Simulation summary

PBE+rVV10L run on Ta4N5 (I4/m, #87), neutral N self-interstitial (N_i), Ta-rich environment, 36 atoms per supercell (remark: doubtful: it includes the strain energy of another functional's geometry) finished: formation energy = 4.4 eV
HSE06@PBE run on CuPt-ordered AlGaAs2 (R3m), (11-20) surface, 10.0 Å film finished: calculated bandgap = 1.4 eV